Relaxed structures from a DFT study of vanadium (V, which isn't a vacancy) on Ga's site in GaAlSb2 (P-4m2)

They can include metastable forms and reference structures, such as a clean host or a free molecule. Learned potentials proposed many of the starting structures, and made any amorphous part.

A periodic cell (Al12Ga11Sb24V, charge +2), relaxed in DD-RSH-CAM with forces of up to 0.10 eV/Å left:
48
Lattice="-4.3383 -8.6766 -6.1288 4.3383 -8.6766 6.1288 -8.6766 4.3383 6.1288" pbc="T T T"
V -4.355 -8.675 -6.083
Al -6.5 -6.495 -3.083
Sb -2.165 -8.68 -1.566
Sb -2.178 -13.014 -1.519
Sb -6.497 -8.684 -1.546
Sb -6.492 -4.336 -1.53
Sb -2.148 -4.34 -1.537
Ga -4.322 -8.683 -0.044
Ga -8.649 -4.342 -0.025
Ga -4.313 -4.334 -0.034
Sb -0.007 -15.126 1.519
Sb -4.34 -10.835 1.544
Sb -0.004 -10.818 1.542
Sb -8.667 -6.518 1.539
Sb -4.327 -6.51 1.529
Sb -0.003 -6.535 1.537
Sb -8.675 -2.177 1.54
Sb -4.329 -2.17 1.535
Sb 0.007 -2.236 1.514
Al -2.17 -10.837 3.049
Al -10.851 -6.536 3.032
Al -6.492 -6.512 3.037
Al -2.167 -6.509 3.047
Al -10.855 -2.154 3.029
Al -6.497 -2.171 3.036
Al -2.152 -2.19 3.037
Al -6.494 -10.861 3.072
Al 2.155 -10.82 3.065
Al 2.159 -6.512 3.057
Sb -6.504 -13.016 4.636
Sb -6.513 -8.669 4.599
Sb -2.204 -8.676 4.607
Sb 2.143 -8.667 4.63
Sb -6.504 -4.342 4.595
Sb -2.182 -4.343 4.612
Sb -6.493 -0.017 4.597
Ga -4.359 -8.661 6.13
Ga -0.037 -8.656 6.112
Ga -8.683 -8.63 6.112
Ga -8.68 -4.339 6.093
Ga -4.345 -4.339 6.12
Ga -0.007 -4.337 6.118
Ga -8.661 -0.051 6.104
Ga -4.321 -0.019 6.105
Sb -4.346 -6.501 7.699
Sb -0.013 -6.506 7.69
Sb -4.334 -2.175 7.694
Al -2.169 -6.491 9.207

A periodic cell (Al12Ga11Sb24V, charge -2, net moment 4 μB), relaxed in DD-RSH-CAM with forces of up to 0.11 eV/Å left:
48
Lattice="-4.3383 -8.6766 -6.1288 4.3383 -8.6766 6.1288 -8.6766 4.3383 6.1288" pbc="T T T"
Al -6.462 -6.493 -3.085
Al -2.148 -10.892 -3.02
Al -2.153 -6.447 -3.015
Sb -6.497 -8.667 -1.558
Sb -2.172 -8.669 -1.559
Sb -2.148 -13.06 -1.527
Sb -6.467 -4.32 -1.538
Sb -2.115 -4.285 -1.509
Ga 0.004 -13.069 0.045
Ga -8.646 -8.679 0.017
Ga -4.334 -8.662 -0.01
Ga -0.021 -8.679 -0.018
Ga -8.633 -4.325 -0.011
Ga -4.295 -4.316 0.015
Sb -0.034 -10.852 1.478
Sb -4.335 -10.833 1.494
Sb -8.673 -6.496 1.535
Sb -4.342 -6.511 1.522
Sb -0.04 -6.516 1.488
Sb -4.321 -2.148 1.536
Sb 0.066 -15.196 1.582
Sb -8.673 -2.181 1.556
Sb 0.066 -2.17 1.588
Al 2.117 -10.852 3.018
Al 2.118 -6.504 3.015
Al -6.473 -10.868 3.064
Al -2.178 -10.837 3.053
Al -6.503 -6.529 3.068
Al -2.182 -6.527 3.066
Al -2.122 -2.168 3.053
Al -6.489 -2.144 3.072
Sb 1.975 -8.68 4.462
Sb -6.455 -13.01 4.603
Sb -6.517 -8.694 4.593
Sb -2.237 -8.687 4.587
Sb -2.185 -4.352 4.577
Sb -6.518 -4.338 4.576
Sb -6.481 0.017 4.6
V 4.209 -8.686 6.04
Ga -0.065 -8.689 6.115
Ga -4.348 -4.355 6.133
Ga 0.004 -4.359 6.125
Ga -4.369 -8.682 6.159
Ga -8.631 0.04 6.182
Sb 0.016 -6.535 7.643
Sb -4.338 -6.506 7.685
Sb -4.337 -2.183 7.668
Al -2.129 -6.482 9.205

A periodic cell (Al12Ga11Sb24V, charge +2, net moment 2 μB), relaxed in DD-RSH-CAM:
48
Lattice="-4.3383 -8.6766 -6.1288 4.3383 -8.6766 6.1288 -8.6766 4.3383 6.1288" pbc="T T T"
V -4.347 -8.662 -6.114
Al -6.505 -6.498 -3.073
Sb -2.17 -13.01 -1.521
Sb -6.503 -8.68 -1.533
Sb -2.159 -8.676 -1.54
Sb -6.501 -4.34 -1.521
Sb -2.153 -4.337 -1.531
Ga -4.325 -8.68 -0.034
Ga -8.657 -4.343 -0.015
Ga -4.32 -4.332 -0.03
Sb -4.328 -10.843 1.54
Sb 0 -10.831 1.544
Sb -8.673 -6.517 1.544
Sb -4.328 -6.506 1.534
Sb 0 -6.518 1.541
Sb -8.678 -2.176 1.542
Sb -4.338 -2.176 1.546
Sb 0 -2.227 1.545
Sb -0.002 -15.113 1.555
Al -6.495 -10.852 3.048
Al -10.85 -6.519 3.045
Al -6.497 -6.507 3.04
Al -10.846 -2.156 3.048
Al -6.507 -2.176 3.044
Al -2.163 -10.846 3.053
Al -2.164 -6.508 3.051
Al 2.162 -6.506 3.053
Al -2.164 -2.184 3.052
Sb -6.472 -13.017 4.585
Sb -6.514 -8.672 4.592
Sb -2.195 -8.681 4.604
Sb 2.119 -8.675 4.595
Sb -6.511 -4.343 4.604
Sb -2.179 -4.343 4.614
Sb -6.503 -0.015 4.594
Ga -4.355 -8.674 6.113
Ga -0.036 -8.673 6.117
Ga -8.676 -8.636 6.109
Ga -8.676 -4.336 6.116
Ga -4.345 -4.342 6.114
Ga 0 -4.341 6.109
Ga -8.666 -0.029 6.108
Ga -4.334 -0.01 6.102
Sb -4.342 -6.513 7.678
Sb -0.002 -6.509 7.678
Sb -4.341 -2.17 7.678
Al -6.513 -6.498 9.179
Al -2.165 -6.508 9.184

A periodic cell (Al12Ga11Sb24V, charge -1, net moment 3 μB), relaxed in DD-RSH-CAM with forces of up to 0.10 eV/Å left:
48
Lattice="-4.3383 -8.6766 -6.1288 4.3383 -8.6766 6.1288 -8.6766 4.3383 6.1288" pbc="T T T"
Al -2.192 -10.88 -3.064
Al -6.537 -6.463 -3.006
Al -2.139 -6.456 -2.991
Sb -2.164 -8.684 -1.553
Sb -2.165 -13.051 -1.547
Sb -6.501 -8.677 -1.546
Sb -6.521 -4.31 -1.477
Sb -2.132 -4.301 -1.487
Ga -4.328 -13.025 0.003
Ga -0.021 -13.018 0.011
Ga -4.328 -8.674 -0.014
Ga -0.005 -8.665 -0.007
Ga -8.716 -4.332 -0.002
Ga -4.321 -4.329 0.018
Ga 0.021 -4.283 0.046
V -0.003 -17.168 0.058
Sb -4.328 -10.838 1.52
Sb -0.016 -10.84 1.497
Sb -8.675 -6.515 1.543
Sb -4.333 -6.512 1.536
Sb -0.019 -6.491 1.508
Sb -8.7 -2.158 1.539
Sb 0.013 -2.13 1.53
Sb -4.316 -2.167 1.552
Sb 0.007 -15.018 1.727
Al 2.14 -10.873 3.032
Al -6.494 -10.89 3.052
Al -2.165 -10.849 3.071
Al 2.128 -6.557 3.06
Al -6.504 -6.531 3.071
Al -2.169 -6.501 3.079
Al -6.51 -2.177 3.053
Al -2.125 -2.195 3.071
Sb -6.495 -13.061 4.542
Sb 2.165 -8.738 4.531
Sb -6.532 -8.713 4.584
Sb -2.184 -8.679 4.595
Sb -6.506 -4.347 4.584
Sb -2.188 -4.345 4.623
Sb -6.513 -0.013 4.584
Ga -4.359 -8.676 6.121
Ga 0.031 -8.713 6.074
Ga -4.338 0.001 6.122
Ga -4.357 -4.342 6.154
Sb 0.028 -6.549 7.623
Sb -4.338 -6.527 7.667
Sb -4.356 -2.161 7.667
Al -2.132 -6.528 9.16

A periodic cell (Al12Ga11Sb24V, charge -1, atomic moments summing to 2.4 μB), relaxed in r2SCAN+rVV10:
48
Lattice="-4.3383 -8.6766 -6.1288 4.3383 -8.6766 6.1288 -8.6766 4.3383 6.1288" pbc="T T T"
Al -2.206 -10.87 -3.058
Al -6.566 -6.445 -2.983
Al -2.21 -6.448 -3.019
Sb -2.171 -13.036 -1.527
Sb -6.507 -8.669 -1.522
Sb -2.157 -8.669 -1.546
Sb -6.531 -4.286 -1.456
Sb -2.146 -4.294 -1.486
Ga -0.027 -13.024 0.038
Ga -4.32 -8.673 -0.014
Ga -0.005 -8.659 0.001
Ga -8.716 -4.321 0.025
Ga -4.328 -4.322 0.024
Ga 0.017 -4.293 0.044
Sb -4.325 -10.844 1.495
Sb 0.003 -10.828 1.516
Sb -8.703 -6.516 1.525
Sb -4.351 -6.516 1.526
Sb 0.003 -6.498 1.519
Sb -8.727 -2.155 1.546
Sb -4.336 -2.155 1.536
Sb -0.013 -2.123 1.522
Sb -0.075 -15.113 1.652
Al -6.489 -10.872 3.036
Al -2.17 -10.844 3.064
Al 2.167 -10.825 3.068
Al 2.159 -6.554 3.087
Al -6.532 -6.534 3.069
Al -2.172 -6.514 3.061
Al -6.524 -2.17 3.058
Al -2.152 -2.176 3.076
Sb -6.442 -13.073 4.491
Sb -6.537 -8.715 4.603
Sb -2.16 -8.679 4.599
Sb 2.259 -8.701 4.637
Sb -6.513 -4.348 4.592
Sb -2.186 -4.35 4.606
Sb -6.515 -0.003 4.599
Ga -4.349 -8.694 6.105
Ga 0.058 -8.701 6.075
Ga -4.345 -4.359 6.136
Ga -0.005 -4.358 6.124
Ga -4.342 -0.015 6.128
V -8.53 -12.898 6.162
Sb -4.35 -6.538 7.64
Sb 0.027 -6.544 7.614
Sb -4.351 -2.182 7.652
Al -2.136 -6.554 9.127

A periodic cell (Al12Ga11Sb24V, atomic moments summing to 1.9 μB), relaxed in HSE06:
48
Lattice="-4.3383 -8.6766 -6.1288 4.3383 -8.6766 6.1288 -8.6766 4.3383 6.1288" pbc="T T T"
V -4.334 -8.673 -6.08
Al -6.512 -6.496 -3.056
Sb -2.176 -13.028 -1.534
Sb -6.504 -8.681 -1.541
Sb -2.165 -8.672 -1.545
Sb -6.505 -4.331 -1.527
Sb -2.169 -4.323 -1.529
Ga -4.332 -8.671 -0.012
Ga -8.673 -4.337 -0.001
Ga -4.336 -4.336 0.005
Sb -0.002 -15.132 1.542
Sb -4.333 -10.839 1.512
Sb -0.001 -10.839 1.526
Sb -8.676 -6.51 1.521
Sb -4.333 -6.51 1.522
Sb -0.001 -6.518 1.521
Sb -8.677 -2.169 1.526
Sb -4.338 -2.164 1.522
Sb -0.002 -2.216 1.543
Al -2.173 -10.85 3.059
Al -6.497 -10.849 3.052
Al -10.842 -6.519 3.066
Al -6.506 -6.508 3.055
Al -2.168 -6.508 3.062
Al -6.506 -2.172 3.057
Al -2.176 -2.187 3.073
Al -10.842 -2.149 3.066
Sb -6.511 -13.015 4.596
Sb -6.502 -8.679 4.583
Sb -2.176 -8.682 4.586
Sb 2.175 -8.679 4.604
Sb -6.51 -4.342 4.586
Sb -2.179 -4.35 4.605
Sb -6.499 0 4.583
Ga -8.676 -8.652 6.105
Ga -4.339 -8.681 6.124
Ga -0.01 -8.676 6.12
Ga -8.677 -4.341 6.118
Ga -4.348 -4.341 6.132
Ga -0.004 -4.338 6.131
Ga -8.669 -0.02 6.112
Ga -4.335 -0.003 6.124
Sb -4.34 -6.512 7.648
Sb 0.001 -6.51 7.651
Sb -4.335 -2.171 7.651
Al -6.508 -6.504 9.183
Al -2.166 -6.506 9.182
Al -6.509 -2.174 9.183

A periodic cell (Al12Ga11Sb24V, charge -1, atomic moments summing to 2.5 μB), relaxed in HSE06:
48
Lattice="-4.3383 -8.6766 -6.1288 4.3383 -8.6766 6.1288 -8.6766 4.3383 6.1288" pbc="T T T"
Al -2.213 -10.872 -3.058
Al -2.205 -6.459 -3.052
Al -6.53 -6.471 -3.032
Sb -2.16 -8.665 -1.562
Sb -2.158 -13.037 -1.529
Sb -6.517 -8.668 -1.529
Sb -6.498 -4.311 -1.501
Sb -2.148 -4.311 -1.508
Ga -0.014 -13.054 0.038
Ga -4.322 -8.658 -0.032
Ga -0.015 -8.675 -0.001
V -12.858 -4.326 -0.03
Ga -8.672 -4.326 -0.007
Ga -4.322 -4.323 0.01
Ga 0.001 -4.305 0.044
Sb -4.311 -10.825 1.481
Sb 0.008 -10.849 1.508
Sb -8.705 -6.504 1.526
Sb -4.35 -6.506 1.521
Sb 0.002 -6.51 1.52
Sb -8.711 -2.159 1.525
Sb -4.346 -2.162 1.537
Sb -0.046 -15.182 1.591
Sb -0.049 -2.163 1.573
Al -6.474 -10.83 3.005
Al -2.161 -10.843 3.055
Al 2.155 -10.826 3.074
Al -6.529 -6.516 3.064
Al -2.174 -6.516 3.061
Al 2.155 -6.548 3.082
Al -6.531 -2.161 3.059
Al -2.185 -2.192 3.1
Sb -6.374 -13.018 4.444
Sb -6.533 -8.694 4.591
Sb -2.172 -8.683 4.596
Sb 2.211 -8.694 4.619
Sb -2.197 -4.363 4.619
Sb -6.521 -4.338 4.591
Sb -6.523 0.006 4.598
Ga -4.353 -8.679 6.111
Ga 0.034 -8.699 6.081
Ga -4.36 -4.357 6.144
Ga 0.003 -4.349 6.12
Ga -4.349 0 6.129
Sb 0.02 -6.538 7.615
Sb -4.351 -6.529 7.659
Sb -4.353 -2.173 7.651
Al -2.136 -6.532 9.138

A periodic cell (Al12Ga11Sb24V, charge +2), relaxed in HSE06:
48
Lattice="-4.3383 -8.6766 -6.1288 4.3383 -8.6766 6.1288 -8.6766 4.3383 6.1288" pbc="T T T"
V -4.343 -8.66 -6.082
Al -6.531 -6.533 -3.064
Sb -2.19 -12.997 -1.533
Sb -6.492 -8.684 -1.525
Sb -2.183 -8.679 -1.514
Sb -6.524 -4.35 -1.55
Sb -2.2 -4.334 -1.537
Ga -4.352 -12.997 0.001
Ga -4.347 -8.682 0.02
Ga -8.654 -4.357 0.043
Ga -4.364 -4.354 0.001
Sb 0.002 -15.152 1.481
Sb -4.345 -10.859 1.544
Sb 0.007 -10.824 1.549
Sb -8.669 -6.536 1.528
Sb -4.337 -6.51 1.518
Sb 0.012 -6.519 1.546
Sb -8.667 -2.161 1.517
Sb -4.341 -2.188 1.521
Sb -0.008 -2.176 1.458
Al -2.174 -10.852 3.066
Al -6.531 -10.827 3.055
Al -10.832 -6.482 3.052
Al -6.495 -6.502 3.055
Al -2.173 -6.5 3.056
Al -10.816 -2.189 3.06
Al -6.504 -2.191 3.058
Al -2.194 -2.16 3.067
Sb -6.477 -8.673 4.587
Sb -2.153 -8.673 4.579
Sb -6.503 -4.347 4.596
Sb -2.159 -4.338 4.581
Sb -6.487 -0.017 4.586
Sb -6.586 -13.021 4.669
Sb 2.22 -8.669 4.679
Ga -8.662 -8.601 6.049
Ga -8.671 -0.064 6.048
Ga -4.314 -8.678 6.121
Ga -8.665 -4.331 6.109
Ga -4.33 -4.335 6.104
Ga -4.329 -0.009 6.121
Ga -0.048 -8.676 6.185
Sb -4.329 -6.5 7.631
Sb -4.335 -2.183 7.636
Sb -0.017 -6.477 7.663
Al -6.471 -6.523 9.177
Al -2.195 -6.538 9.187
Al -6.474 -2.134 9.186

A periodic cell (Al12Ga11Sb24V, charge -2, atomic moments summing to 2.9 μB), relaxed in HSE06:
48
Lattice="-4.3383 -8.6766 -6.1288 4.3383 -8.6766 6.1288 -8.6766 4.3383 6.1288" pbc="T T T"
Al -6.466 -6.473 -3.072
Al -2.185 -10.886 -3.044
Al -2.193 -6.452 -3.045
Sb -2.152 -8.667 -1.565
Sb -2.155 -13.059 -1.524
Sb -6.503 -8.664 -1.545
Sb -6.477 -4.316 -1.513
Sb -2.118 -4.293 -1.513
Ga -8.667 -8.677 0.002
Ga -4.317 -8.667 -0.029
Ga -0.015 -8.675 -0.005
Ga -8.656 -4.323 -0.018
Ga -4.3 -4.31 -0.007
Ga -0.029 -13.093 0.061
Ga 0.017 -4.271 0.062
Sb -0.008 -10.859 1.487
Sb -4.328 -10.837 1.491
Sb -8.684 -6.501 1.53
Sb -4.345 -6.497 1.511
Sb -0.023 -6.496 1.491
Sb -8.691 -2.162 1.54
Sb -4.321 -2.157 1.533
Sb 0.02 -15.246 1.557
Sb 0.025 -2.128 1.571
Al -6.478 -10.88 3.054
Al -2.165 -10.843 3.054
Al 2.131 -10.819 3.055
Al -6.516 -6.524 3.07
Al -2.18 -6.515 3.06
Al 2.123 -6.54 3.051
Al -6.504 -2.15 3.062
Al -2.129 -2.185 3.069
Sb -6.439 -13.013 4.577
Sb -6.555 -8.702 4.598
Sb -2.221 -8.682 4.597
Sb 2.107 -8.678 4.553
Sb -2.198 -4.355 4.61
Sb -6.51 -4.336 4.592
Sb -6.509 0.017 4.603
Ga -4.386 -8.679 6.128
Ga -0.012 -8.689 6.074
Ga 0.001 -4.36 6.12
Ga -4.352 -4.358 6.153
Sb 0.025 -6.535 7.634
Sb -4.343 -6.526 7.681
Sb -4.346 -2.174 7.666
Al -2.125 -6.478 9.188
V -4.345 -4.356 12.162

A periodic cell (Al12Ga11Sb24V, charge +2, atomic moments summing to 1.9 μB), relaxed in HSE06:
48
Lattice="-4.3383 -8.6766 -6.1288 4.3383 -8.6766 6.1288 -8.6766 4.3383 6.1288" pbc="T T T"
Al -6.505 -6.498 -3.076
Sb -2.17 -13.008 -1.514
Sb -6.502 -8.679 -1.527
Sb -2.16 -8.676 -1.532
Sb -6.502 -4.341 -1.515
Sb -2.153 -4.339 -1.523
V -0.011 -17.339 0.011
Ga -4.325 -8.681 -0.035
Ga -8.66 -4.342 -0.018
Ga -4.321 -4.332 -0.031
Sb 0 -15.125 1.544
Sb -4.328 -10.845 1.534
Sb 0 -10.833 1.536
Sb -8.671 -6.517 1.536
Sb -4.327 -6.507 1.528
Sb 0.001 -6.516 1.533
Sb -8.677 -2.177 1.534
Sb -4.339 -2.176 1.539
Sb 0.001 -2.216 1.535
Al -6.496 -10.849 3.047
Al -10.848 -6.517 3.043
Al -6.496 -6.507 3.039
Al -10.844 -2.157 3.045
Al -6.507 -2.176 3.043
Al -2.164 -2.183 3.049
Al -2.163 -10.845 3.054
Al -2.162 -6.51 3.05
Al 2.161 -6.505 3.053
Sb -6.481 -13.016 4.596
Sb -6.516 -8.672 4.602
Sb -2.192 -8.681 4.614
Sb 2.125 -8.677 4.605
Sb -6.51 -4.343 4.612
Sb -2.179 -4.342 4.619
Sb -6.505 -0.017 4.603
Ga -4.355 -8.673 6.113
Ga -0.033 -8.671 6.119
Ga -8.678 -8.642 6.111
Ga -8.676 -4.336 6.118
Ga -4.344 -4.342 6.114
Ga 0 -4.342 6.109
Ga -8.667 -0.023 6.11
Ga -4.333 -0.009 6.101
Sb -4.342 -6.513 7.672
Sb -0.005 -6.508 7.673
Sb -4.342 -2.169 7.671
Al -6.513 -6.501 9.179
Al -2.167 -6.509 9.186

A periodic cell (Al12Ga11Sb24V, charge -1, atomic moments summing to 2.6 μB), relaxed in DD-RSH-CAM with forces of up to 0.12 eV/Å left:
48
Lattice="-4.3383 -8.6766 -6.1288 4.3383 -8.6766 6.1288 -8.6766 4.3383 6.1288" pbc="T T T"
Al -2.184 -10.871 -3.039
Al -6.544 -6.473 -3.04
Al -2.187 -6.445 -3.015
Sb -2.16 -13.058 -1.544
Sb -6.517 -8.664 -1.545
Sb -2.157 -8.658 -1.549
Sb -6.506 -4.3 -1.529
Sb -2.125 -4.308 -1.473
Ga -0.014 -13.13 0.015
Ga 0 -8.687 0.002
Ga -4.332 -8.579 -0.02
V -12.885 -4.327 0.008
Ga -4.34 -4.324 0.003
Ga -8.666 -4.236 -0.012
Ga 0.054 -4.328 0.092
Sb 0.013 -10.891 1.486
Sb -4.316 -10.796 1.458
Sb -8.706 -6.474 1.507
Sb 0.01 -6.535 1.535
Sb -4.349 -2.143 1.52
Sb -4.36 -6.471 1.555
Sb -0.021 -2.205 1.622
Sb -8.696 -2.127 1.566
Sb -0.027 -15.165 1.655
Al -2.162 -10.853 3.01
Al -6.47 -10.836 2.987
Al 2.133 -10.841 3.084
Al 2.167 -6.566 3.07
Al -6.556 -6.519 3.062
Al -2.169 -6.501 3.05
Al -6.502 -2.161 3.067
Al -2.189 -2.188 3.085
Sb -6.371 -12.999 4.447
Sb -2.221 -8.687 4.538
Sb -6.524 -8.703 4.577
Sb 2.161 -8.7 4.596
Sb -2.197 -4.361 4.601
Sb -6.515 -4.348 4.58
Sb -6.506 0.009 4.592
Ga -0.049 -8.684 6.028
Ga -4.347 -8.672 6.124
Ga -4.353 -4.437 6.137
Ga -0.002 -4.34 6.119
Ga -4.341 -0.002 6.129
Sb 0.01 -6.539 7.608
Sb -4.345 -2.204 7.635
Sb -4.349 -6.549 7.701
Al -2.12 -6.516 9.157

A periodic cell (Al12Ga11Sb24V, charge +2), relaxed in DD-RSH-CAM with forces of up to 0.13 eV/Å left:
48
Lattice="-4.3383 -8.6766 -6.1288 4.3383 -8.6766 6.1288 -8.6766 4.3383 6.1288" pbc="T T T"
V -4.328 -8.667 -6.006
Al -6.556 -6.536 -3.055
Sb -6.511 -4.348 -1.552
Sb -2.214 -4.322 -1.592
Sb -2.175 -13 -1.536
Sb -6.481 -8.684 -1.517
Sb -2.179 -8.682 -1.528
Ga -4.315 -8.72 0.05
Ga -4.338 -4.355 -0.01
Ga -8.608 -4.348 0.09
Sb -0.012 -15.144 1.51
Sb -8.663 -6.539 1.541
Sb -4.314 -6.52 1.518
Sb 0.015 -6.494 1.536
Sb -4.335 -2.213 1.538
Sb -0.004 -2.192 1.499
Sb -8.669 -2.146 1.535
Sb -4.355 -10.892 1.563
Sb 0.002 -10.789 1.585
Al -6.48 -6.517 3.034
Al -2.157 -6.499 3.05
Al -2.19 -10.851 3.074
Al -6.549 -10.834 3.064
Al -10.814 -6.487 3.057
Al -10.822 -2.198 3.052
Al -6.507 -2.16 3.054
Al -2.196 -2.154 3.083
Sb -6.55 -4.346 4.536
Sb -6.498 -8.669 4.584
Sb -2.158 -8.676 4.569
Sb -2.168 -4.34 4.569
Sb -6.5 0.008 4.575
Sb -6.586 -13.018 4.706
Sb 2.281 -8.661 4.687
Ga -4.398 -4.336 6.034
Ga -8.723 -0.029 6.012
Ga -0.022 -8.76 6.145
Ga -4.33 -8.676 6.121
Ga -8.668 -8.555 6.098
Ga -8.675 -4.324 6.114
Ga -0.011 -4.346 6.121
Ga -4.332 -0.005 6.125
Sb -4.329 -6.479 7.613
Sb -0.017 -6.527 7.643
Sb -4.337 -2.198 7.625
Al -6.454 -6.496 9.16
Al -2.194 -6.518 9.171
Al -6.467 -2.123 9.168

A periodic cell (Al12Ga11Sb24V, charge -2, atomic moments summing to 2.9 μB), relaxed in DD-RSH-CAM with forces of up to 0.21 eV/Å left:
48
Lattice="-4.3383 -8.6766 -6.1288 4.3383 -8.6766 6.1288 -8.6766 4.3383 6.1288" pbc="T T T"
Al -6.5 -6.489 -3.101
Al -2.129 -10.887 -3.003
Al -2.193 -6.45 -3.041
Sb -6.508 -8.652 -1.56
Sb -2.156 -8.654 -1.557
Sb -6.504 -4.312 -1.559
Sb -2.147 -13.066 -1.536
Sb -2.122 -4.301 -1.502
Ga -0.004 -13.136 0.016
Ga -4.333 -13.014 -0.006
Ga -8.673 -8.666 0.004
Ga -4.332 -8.578 -0.02
Ga -4.332 -4.322 -0.003
Ga -8.671 -4.236 -0.02
V -0.009 -0.152 -0.002
Sb -0.009 -10.894 1.466
Sb -4.33 -10.789 1.46
Sb -0.037 -6.555 1.521
Sb -8.686 -6.462 1.517
Sb -4.369 -6.475 1.547
Sb -4.337 -2.134 1.507
Sb 0.014 -15.232 1.557
Sb -8.681 -2.133 1.572
Sb 0.046 -2.286 1.687
Al -2.171 -10.851 3.005
Al -6.457 -10.838 3.037
Al 2.122 -6.529 3.038
Al 2.119 -10.841 3.051
Al -6.538 -6.503 3.082
Al -2.195 -6.511 3.062
Al -6.484 -2.153 3.076
Al -2.17 -2.176 3.078
Sb -6.458 -12.986 4.533
Sb -2.233 -8.694 4.538
Sb 2.098 -8.673 4.513
Sb -6.512 -8.686 4.583
Sb -2.196 -4.353 4.592
Sb -6.479 -4.328 4.612
Sb -6.495 0.02 4.591
Ga -0.058 -8.681 6.032
Ga -4.346 -8.671 6.133
Ga -8.678 -4.353 6.125
Ga -4.291 -4.346 6.213
Ga -8.613 -0.008 6.214
Sb -0.007 -6.542 7.612
Sb -4.342 -6.525 7.7
Sb -4.338 -2.146 7.683
Al -2.128 -6.485 9.194

A periodic cell (Al12Ga11Sb24V, charge +2, atomic moments summing to 1.9 μB), relaxed in DD-RSH-CAM:
48
Lattice="-4.3383 -8.6766 -6.1288 4.3383 -8.6766 6.1288 -8.6766 4.3383 6.1288" pbc="T T T"
Al -2.189 -10.867 -3.079
Al -6.517 -6.482 -3.097
Al -2.176 -6.484 -3.068
Sb -6.548 -8.682 -1.578
Sb -2.161 -13.014 -1.511
Sb -2.18 -8.679 -1.54
Sb -6.501 -4.341 -1.512
Sb -2.159 -4.341 -1.508
Ga -4.394 -8.684 -0.093
Ga -0.013 -8.677 -0.004
V -12.956 -4.291 0.046
Ga -4.332 -4.339 -0.009
Ga -8.609 -4.337 0.074
Sb -4.344 -10.831 1.523
Sb -4.343 -6.53 1.522
Sb -4.343 -2.16 1.526
Sb 0.006 -2.239 1.523
Sb 0.003 -15.073 1.561
Sb 0.013 -10.805 1.582
Sb -8.675 -6.535 1.573
Sb 0.011 -6.547 1.575
Sb -8.673 -2.151 1.576
Al -2.184 -10.858 3.039
Al -6.493 -6.531 3.042
Al -2.181 -6.513 3.033
Al -2.162 -2.193 3.014
Al -6.491 -2.149 3.046
Al -6.488 -10.868 3.057
Sb -6.411 -13.017 4.618
Sb -6.504 -8.679 4.603
Sb -2.219 -8.687 4.573
Sb 2.178 -8.675 4.614
Sb -6.551 -4.344 4.569
Sb -2.185 -4.344 4.592
Sb -6.509 -0.009 4.61
Ga -0.049 -8.679 6.037
Ga -4.391 -4.34 6.043
Ga -4.344 -8.67 6.127
Ga -8.664 -8.565 6.122
Ga -0.003 -4.341 6.112
Ga -8.677 -0.1 6.126
Ga -4.34 -0.007 6.119
Sb -4.331 -6.49 7.671
Sb -0.013 -6.532 7.653
Sb -4.329 -2.191 7.67
Al -6.48 -6.498 9.198
Al -2.156 -6.495 9.192
Al -6.485 -2.179 9.191
